{"formula": "IrRh3P4S4", "sg": "R3", "xc": "SCAN", "remark": "doubtful: it includes the strain energy of another functional's geometry", "mixing energy relative to IrPS and RhPS in the P213 structure [meV atom⁻¹]": -0.749}